Calculations on Sc2GaAlN4 (P4/mmm) (-1.2% biaxial strain in the (001) plane) with PBEsol yield an energy difference ΔE with respect to the unstrained lattice of 4.417 meV/atom and an average of the two in-plane principal stresses (tension taken as positive) of -5.676 GPa.

With HSE03, we obtain for In3Al3P5Sb (P3m1, No. 156) (remark: doubtful: the gap is so narrow that the bands may be crossed or inverted) a calculated minimum direct band gap of 0.156 eV.

Calculations on AgZn3 (I4/mmm) with r2SCAN yield an average volume per atom of 15 Å3/atom.

With r2SCAN, we obtain for Sr4P2ClBr (P2/m, No. 10) a lowest optical phonon frequency at Γ (imaginary shown as negative) of 64.78 cm⁻¹, an orientationally averaged electronic relative permittivity εr,∞ of 4.791 and a directionally averaged long-wavelength refractive index of 2.189.

Calculations on Mg2GeSiP4 (I-4, No. 82) with MACE-MPA-0 (machine-learned potential) yield an arithmetic mean of the Voigt and Reuss shear moduli of 28.67 GPa, a polycrystalline Young's modulus (Hill) of 76.61 GPa, a c11 of 119.6 GPa, a c12 of 70.16 GPa, a c13 of 66.13 GPa and a c33 of 79.91 GPa.

With HSE06, we obtain for Hf3ScTi4As4 (I4mm, No. 107) a calculated energy band gap of 0.0 eV.

Calculations on Na3LiSn2O6 (P1, No. 1) with r2SCAN yield an electron band mass of 0.41 m0.

With PBEsol, we obtain for NaK2Br3 (I4/mmm) an electron band mass of 0.36 m0.